Computed values

## Nb2VSe9 (space group P-1)
r2SCAN+rVV10 results
remark: the magnetic order is undecided
largest atomic moment: 1.69 μB
magnetisation: 0.00 T
size of the spin polarisation at Fermi level: 0.00 %
lead of parallel spins over the best other order: -4 meV per magnetic atom

## PtHfIrO6 (space group P312)
r2SCAN results
largest atomic moment: 0.42 μB
magnetisation: 0.00 T
size of the spin polarisation at Fermi level: 0.00 %
lead of parallel spins over the best other order: -11 meV per magnetic atom

## Al2MoO5 (space group C2/c, #15)
r2SCAN results
remark: the magnetic order is undecided
largest atomic moment: 1.12 μB
magnetisation: 0.06 T
size of the spin polarisation at Fermi level: 13 %
lead of parallel spins over the best other order: 0.0 meV per magnetic atom

## Ti3V10O16 (space group R-3m, #166)
r2SCANh results
largest atomic moment: 2.14 μB
magnetisation: 0.00 T

## Cu3NiO4(O2) (space group C2/c, #15)
r2SCAN+U results
largest atomic moment: 1.58 μB
magnetisation: 0.00 T
lead of parallel spins over the best other order: -36 meV per magnetic atom

## KLiMn5Cu2As5 (space group P4/nmm, #129)
r2SCAN results
largest atomic moment: 4.12 μB
magnetisation: 0.00 T
size of the spin polarisation at Fermi level: 0.00 %
lead of parallel spins over the best other order: -311 meV per magnetic atom

## CoFe3In4O12 (space group P6_3/mmc, #194)
r2SCAN+U results
remark: the magnetic order is undecided
largest atomic moment: 3.85 μB
magnetisation: 0.00 T

## ScCoBi7 (space group P3m1, #156)
r2SCAN+rVV10 results
largest atomic moment: 1.57 μB
magnetisation: 0.00 T
size of the spin polarisation at Fermi level: 0.00 %
lead of parallel spins over the best other order: -15 meV per magnetic atom

## WOI2 (space group P-1, #2)
r2SCAN+rVV10 results
remark: the magnetic order is undecided
largest atomic moment: 0.05 μB
magnetisation: 0.00 T
size of the spin polarisation at Fermi level: 33 %
lead of parallel spins over the best other order: 1 meV per magnetic atom

## MnMoF5 (space group P1)
r2SCAN+U results
largest atomic moment: 4.11 μB
magnetisation: 0.00 T
lead of parallel spins over the best other order: -18.3 meV per magnetic atom

## RuRe2O6 (space group P21/c)
r2SCAN results
remark: the magnetic order is undecided
largest atomic moment: 0.21 μB
magnetisation: 0.00 T
size of the spin polarisation at Fermi level: 0.00 %
lead of parallel spins over the best other order: -1 meV per magnetic atom

## TaWO5 (space group P2_1/c, #14)
r2SCAN+U results
largest atomic moment: 0.38 μB
magnetisation: 0.00 T

## LiMnPt2 (space group P4/mmm, #123)
r2SCAN results
largest atomic moment: 4.03 μB
magnetisation: 0.00 T
size of the spin polarisation at Fermi level: 0.00 %
lead of parallel spins over the best other order: -34.2 meV per magnetic atom

## Ag2CoGe2Te5 (space group Pmma, #51)
r2SCAN+rVV10 results
largest atomic moment: 0.45 μB
magnetisation: 0.00 T
size of the spin polarisation at Fermi level: 0.00 %
lead of parallel spins over the best other order: -6 meV per magnetic atom

## Cr5Ge (space group C2/m, #12)
r2SCAN results
largest atomic moment: 2.80 μB
magnetisation: 0.00 T
size of the spin polarisation at Fermi level: 0.00 %

## V2AgZn4Ga (space group P4/mmm, #123)
r2SCAN+rVV10 results
largest atomic moment: 2.34 μB
magnetisation: 0.00 T
size of the spin polarisation at Fermi level: 0.00 %

## Sr2Fe3O6Te (space group I-42m, #121)
r2SCAN results
largest atomic moment: 3.55 μB
magnetisation: 0.00 T
lead of parallel spins over the best other order: -440 meV per magnetic atom

## nickel ferrite (space group C2/m, #12)
r2SCAN+U results
largest atomic moment: 3.90 μB
magnetisation: 0.00 T
lead of parallel spins over the best other order: -197.3 meV per magnetic atom
experiment: NiFe2O4 (inverse spinel, Fd-3m): ordered moment = 4.73 μB (for Fe, octahedral B site, neutron diffraction); NiFe2O4 (spinel, Fd-3m): saturation magnetisation = 0.339 T (290 K)

## CsFeSiO4 (space group C2, #5)
r2SCAN results
largest atomic moment: 3.49 μB
magnetisation: 0.00 T
lead of parallel spins over the best other order: -430 meV per magnetic atom

## CuTaWO7 (space group C2/m, #12)
r2SCAN+rVV10 results
remark: the magnetic order is undecided
largest atomic moment: 0.99 μB
magnetisation: 0.16 T
size of the spin polarisation at Fermi level: 27 %

## Pd2MnIn (space group Pmma, #51)
r2SCAN results
largest atomic moment: 4.17 μB
magnetisation: 0.00 T
size of the spin polarisation at Fermi level: 0.00 %
lead of parallel spins over the best other order: -23.8 meV per magnetic atom
experiment: Pd2MnIn (cubic, Fm-3m): ordered moment = 4.3 μB (for Mn, 4.2 K)

## GeTaSe4 (space group P-6m2)
r2SCAN+rVV10 results
remark: the magnetic order is undecided
largest atomic moment: 0.40 μB
magnetisation: 0.00 T
size of the spin polarisation at Fermi level: 0.00 %
lead of parallel spins over the best other order: 0.0 meV per magnetic atom

## TiMoPt2 (space group Pmma, #51)
r2SCAN results
largest atomic moment: 0.38 μB
magnetisation: 0.00 T
size of the spin polarisation at Fermi level: 0.00 %
lead of parallel spins over the best other order: -17 meV per magnetic atom

## Y7B3 (space group P6_3mc, #186)
r2SCAN results
largest atomic moment: 0.16 μB
magnetisation: 0.10 T
size of the spin polarisation at Fermi level: 86 %